First-principles data

Ru(0001) with 4.0 I per nm² on its terrace, etch step *RuI + *I → RuI2(g) (the Ru is an adatom, and takes I from the terrace), 1.01 nm² cell
functional: rev-vdW-DF2//r2SCAN+rVV10
remark: not checked against measurements; its electronic state is in doubt
reaction energy with the adsorbed products as the final state: 0.16 eV
energy change to the adsorbed product in its lowest-energy binding mode found: -0.30 eV

Zn_4/TiC(100) (clean surface), lowest in energy among the heaped or upright isomers
functional: r2SCAN+rVV10
shortest intracluster Zn–Zn distance: 2.36 Å
d_min(C_surf): 1.99 Å
cluster net charge from Bader analysis: 0.63 e
total Hirshfeld spin moment of the cluster: 0.0 μB
E_adh (vs. isolated cluster at its as-adsorbed geometry, positive if bound): 3.89 eV

beta-Ga2O3 [C2/m], Fe on Ga's site next to Zn on Ga's site, charge +1, spin 3/2, on the Ga site with 4 O at a mean 1.84 Å and the Ga site with 6 O at a mean 2.00 Å, about C1 symmetry, nucleus: Zn with 4 O at 1.88 to 2.07 Å, part of the defect, 3.43 Å from the atom with the most spin
functional: HSE
remark: the ground state is unsure; the isotropic part lacks core polarization
⁶⁷Zn isotropic hyperfine interaction A_iso: -0.32 MHz
axial hyperfine parameter b(⁶⁷Zn) (where A∥ = a + 2b): 0.45 MHz

sapphire (Al₂O₃), Zn dopant on an Al site, total spin moment of 2 μB in the +1 charge state and 1 μB in the 0 charge state
functional: HSE
remark: such energies were too low in their lab check
vertical optical emission energy, conduction band to defect, charge +1 before capture: 6.76 eV
vertical optical transition energy for hole ionization at q = +1: 1.36 eV

amorphous In-Ga-Zn oxide (In:Ga:Zn = 2:1:3), O atom (bonded to 1 In and 3 Zn at 1.94 to 2.16 Å), defect-free, quenched sample 3
functional: HSE06 on r2SCAN geometries
remark: such values missed their lab check; a learned potential made the glass; the sign means little, as η is near 1
NQCC C_Q for ¹⁷O: 1.92 MHz

initially clean asymmetric-dimer Si(100)-p(2×2) with Cl added to a coverage of 10.2 × 10¹⁴ atoms/cm², recoil ejection of Si from the surface, kick along the outward normal to the Si atom and not to its ligands, which has 1 Si-Si and 3 Si-Cl bonds to the surface or its ligands and lies 1.03 Å below the highest atom, 1.18 nm² cell at 0 K
functional: r²SCAN
length of its Si-Si bond to the surface or its ligands (before the kick): 2.38 Å
mean length of its Si-Cl bonds to the surface or its ligands (before the kick): 2.04 Å
mean partial charge from Bader analysis on the chlorine attached to it before momentum transfer: -0.72 e

amorphous indium zinc oxide with an atomic In:Zn ratio of 1:3, O atom (bonded to 2 In and 2 Zn; 2.59 Å from the defect) at an O vacancy with one H 2.2 Å away (charge -1; as H on metal; the missing O was bonded to 1 In and 3 Zn; the metals nearest to the vacant site are Zn at 1.6 Å, In at 1.9 Å, Zn at 2.1 Å, Zn at 2.2 Å and Zn at 3.2 Å)
functional: r²SCAN
remark: such values missed their lab check; a learned potential made the glass; the structure isn't a minimum in HSE06; it may ionize in a larger cell; metals trap two of the electrons, and in HSE06 such forms are almost never as stable as charge +1
NQCC C_Q for ¹⁷O: -2.63 MHz
η (EFG): 0.40

MoN(PF₃)* → MoN* + PF₃* on the Mo/N-terminated β-Mo₂N(001) surface
functional: RPBE//rev-vdW-DF2
remark: this method puts whole depositions too far uphill; a ligand is bound by another atom than usual
reaction energy at infinite separation of the adsorbed species: 0.05 eV

Si₄O₅N₂/Si(001), Si atom (bonded to 1 N at 1.87 Å and 3 Si at 2.42 to 2.45 Å; bonded to the added N; 1.8 Å into the Si from the interface) at a Si dangling bond (backed by three Si, a centre of the Pb family) with N in place of the Si (charge 0; 0.8 Å into the Si from the interface) in a stack
functional: PBEsol ΔSCF on HSE06 geometries
remark: atoms' shifts narrowly missed their lab check; one small model of the interface; the frozen core made Si's shifts 12% too large in test molecules
BE(Si 2p) − mean BE(Si 2p inside defect-free Si): 0.92 eV
Si 2p ΔBE (initial-state part, ref. mean BE inside the Si without the defect): 0.83 eV
final-state component of the Si 2p CLS (vs. defect-free Si interior average): 0.09 eV

wurtzite GaN [P63mc], Au on Ga's site, charge -2, no free-carrier scattering, 1e20 defects/cm³, averaged over directions
functional: r2SCAN + T-matrix and Boltzmann transport
remark: this method missed its lab check on dopants that give free carriers; the defect's scattering is probably a little low
κ_lat at 300 K with the defect modeled as a pure force-constant perturbation: 92.0 W m-1 K-1

gas-phase ligand exchange Ta(N(CH₃)₂)5 + SiH₂Cl₂ → Ta(N(CH₃)₂)4Cl + SiH₂ClN(CH₃)₂
functional: ωB97M-V//ωB97X-D3(BJ)
remark: not checked against measurements
ΔHTS (298 K, singlet, step 1 of 2, vs. separated reactants): 3.6 kJ/mol

low quartz (SiO₂), complex formed by a Sn dopant on a Si site and a Cu interstitial, charge 0, spin 1/2, about C1 symmetry, nucleus: O with 1 Si at 1.60 Å and 1 Sn at 1.96 Å, 1.96 Å from the atom with the most spin
functional: HSE
remark: this charge is never the stable one
p-projected spin magnetization within the atom's PAW sphere: 0.082 electrons